SrNiC2 (Amm2) by r²SCAN → nonpolar reference energy per atom above the polar state 816 meV per atom
gallium iodate (P6_3, #173) by r²SCAN → nonpolar reference energy per atom above the polar state 461 meV per atom